Simulation summary

1. BP (F-43m) with 6.25% of the P atoms replaced by Se (2.7×10²¹ cm⁻³), non-SOC calculation, ordered array of neutral impurities, host at its undoped r2SCAN lattice constants: DFT-r2SCAN (remark: not checked against measurements) Fermi level above the conduction band edge (undoped host with as many electrons in rigid bands) 0.468 eV, density of states at the Fermi level (undoped host with as many electrons in rigid bands) 9.4e+21 per eV per cm³
2. Ga-site-doped GaP (F-43m) with 3.9×10²⁰ Si atoms per cm³ (1.56% of that sublattice), non-SOC calculation, ordered array of neutral impurities, host at its undoped r2SCAN lattice constants: TASK on r²SCAN geometries (remark: not checked against measurements; the sampled k-points may miss some valleys) Fermi level above the conduction band edge 0.136 eV
3. W-doped InGaZnO$_{4}$ (R3m, 6.25% of Ga sites, 7.7×10²⁰ cm⁻³), separate Ga and Zn layers, neutral dopants (periodic supercell), pristine r2SCAN lattice, site symmetry 3m, spin-orbit coupling excluded: LAK on r²SCAN geometries (remark: not checked against measurements; another form is close in energy, and other methods may prefer it) Fermi level above the conduction band edge (undoped host with as many electrons in jellium) 0.973 eV
4. R3m InGaZnO$_{4}$ with 11.1% of the In atoms replaced by Ce (1.4×10²¹ cm⁻³), Ga and Zn ordered into separate layers, periodic impurities in the neutral charge state, lattice vectors from r2SCAN before doping, SOC off: DFT-r2SCAN (remark: not checked against measurements; dopant states pin the Fermi level, so the carrier count is an estimate) Fermi level above the conduction band edge 0.729 eV